With r2SCAN meta-GGA, we obtain for a Ga atom (neighbours O at 1.84, 1.84 and 1.86 Å; nearest metal Zn at 2.80 Å; 1.63 Å from the defect) with the most spin in its sphere at an O vacancy (charge +1; the missing O was bonded to 2 Ga and 2 Zn; nearest metals Ga at 1.6 Å, Zn at 1.9 Å, Zn at 2.4 Å, Ga at 2.4 Å and Zn at 3.5 Å) in amorphous InGaZnO4 (remark: a learned potential made the glass; this form is never the stable one in HSE06) a s-like net spin within the atom's PAW radius of 0.058 electrons, a l = 1 projected spin population in the atom's PAW augmentation sphere of 0.088 electrons and an on-site d spin population (PAW sphere) of 0.012 electrons.